We ran r2SCAN+rVV10 with HSE06 band edges on Pmn2₁ Cu₂ZnSiS₄(010) with a Fm3̄m MgO(100) overlayer and found that its valence offset (film less substrate) is -0.719 eV and its conduction offset (film less substrate) is 3.27 eV.

When I4̄2d AgAlTe₂(110) with a Fm3̄m BaF₂(110) overlayer is calculated with r2SCAN+rVV10 with HSE06 band edges, the valence offset (film less substrate) is -4.44 eV and the conduction offset (film less substrate) is 2.43 eV.

When P3₁21 Te(101̄0) with a Pm3̄m CsBr(110) overlayer is calculated with r2SCAN+rVV10 with HSE06 band edges, the valence offset (film less substrate) is -2.15 eV and the conduction offset (film less substrate) is 3.01 eV.

When R3̄m YOF(0001) with a P6₃mc ZnO(0001)A overlayer is calculated with r2SCAN+rVV10 with HSE06 band edges, the valence offset (film less substrate) is 0.824 eV and the conduction offset (film less substrate) is -3.31 eV.

When P3̄m1 Sm₂O₂Se(011̄1) with a Fm3̄m K₂O(111) overlayer is calculated with r2SCAN+rVV10 with HSE06 band edges (remark: 4f levels left out), the valence offset (film less substrate) is 1.72 eV and the conduction offset (film less substrate) is 1.96 eV.

We ran r2SCAN+rVV10 with HSE06 band edges on P3̄m1 AgScSe₂(101̄0) with a Fm3̄m NaCl(100) overlayer and found that its valence offset (film less substrate) is -3.63 eV and its conduction offset (film less substrate) is 1.70 eV.

We ran r2SCAN+rVV10 with HSE06 band edges on Pm3̄m CsPbF₃(110) with a P6₃mc CdS(112̄0) overlayer and found that its valence offset (film less substrate) is -0.949 eV and its conduction offset (film less substrate) is -1.52 eV.

When P3̄m1 SrMg₂Sb₂(0001) with a R3̄c Al₂O₃(0001) overlayer is calculated with r2SCAN+rVV10 with HSE06 band edges, the valence offset (film less substrate) is -4.39 eV and the conduction offset (film less substrate) is 2.51 eV.